formula & symmetry & system & observed & functional & result \\
\hline
cubic perovskite cesium lead chloride & - & (001) biaxial strain, ε∥ = -3%, ε⊥ = 0 & - & GW (G0W0 from LDA) & computed smallest direct gap 2.596 eV \\
Ca4N2Se & Cmcm & at 15 GPa & - & DFT-HSE06 & computed smallest direct gap 2.160 eV \\
Ti2Cl3Br3 & Amm2 & - & - & rSCAN & computed smallest direct gap 0.401 eV \\
C6H6N2O2Te & P-1 & (001) biaxial strain, ε∥ = +2%, ε⊥ = 0 & - & r²SCAN+D3(BJ) & computed smallest direct gap 2.483 eV \\
KTlO (potassium thallium oxide) & C2/m & [100] axis strained by +1.6%, remaining dimensions unchanged & - & DFT-HSE06 & computed smallest direct gap 2.551 eV \\
In6AlAs6P & R3m & (0001) biaxial strain, ε∥ = -3%, ε⊥ = 0 & - & SCAN+rVV10 & computed smallest direct gap 0.391 eV \\
Ga4Ge4Te3S & Pm & - & - & HSE12 & computed smallest direct gap 1.160 eV \\
Ga5P3As2 & C2 & - & GaP0.6As0.4 (alloy, F-43m): smallest direct gap = 2.16 eV (polycrystal, 1e+17 carriers per cm³, 300 K, electroreflectance) & DFT-PBEsol & computed smallest direct gap 1.237 eV \\
Li3TaS3Te & R3m & - & - & DFT-HSE06 & computed smallest direct gap 3.785 eV; hole mass (harmonic mean over directions) 1.743 m_e \\
ScInGaAlSe6 & R3 & - & - & DD-PBE0 & computed smallest direct gap 1.632 eV \\
CIn4Cl6O & R3m & - & - & r²SCAN+rVV10 & computed smallest direct gap 2.427 eV \\
In2GaP2As & Cm & - & - & N12-SX & computed smallest direct gap 1.353 eV \\